First-principles data

Q: What does AM05 give for Cu2NiSr(11-20) surface (space group R3m, rhombohedral) (8.2 Å film)?
A: The surface energy is 1.43 J/m².

Task: estimate the r²SCAN result for LuGdO3(001) surface (space group Pnma, orthorhombic) (8.4 Å film).
Answer: largest spin moment on one atom 6.760 μB

Q: What does PET-OMAD-S (machine-learned potential) give for neutral antisite Ag on the Zn sublattice (Ag_Zn) in ZnAg2La (space group R-3m, rhombohedral) (32-atom cell, from the pure elements)?
A: The formation energy is 0.20 eV.

Task: estimate the GGA-PBEsol result for a neutral H vacancy in Li2SrAsH (space group Cmcm) (40-atom cell, from the pure elements).
Answer: formation energy 1.16 eV

Task: estimate the vdW-DF-cx result for InFe2Hf3(101) surface (space group P4/mmm, tetragonal) (11.7 Å film) (remark: doubtful: it includes the strain energy of another functional's geometry).
Answer: surface energy 2.41 J/m²

Q: What does HISS give for a sheet of ScSe2?
A: The ionization energy is 7.08 eV.

Q: What does r²SCAN give for double perovskite ZrLa2MgO6?
A: The lattice constant a is 5.672 Å, the lattice constant b is 5.784 Å and the lattice constant c is 9.856 Å.

Q: What does vdW-DF3-opt1 give for the (010) surface of BaAsF (space group C2/m) (8.9 Å film)?
A: The ionization energy is 2.68 eV.